Calculated properties

MgCdS2 [R3m], +1% uniaxial strain along [0001], other dimensions held
functional: GW (G₀W₀@HSE06)
calculated E_gap: 3.50 eV

AuLaOSe [P4/nmm]
functional: DFT-LDA
calculated E_gap: 0.35 eV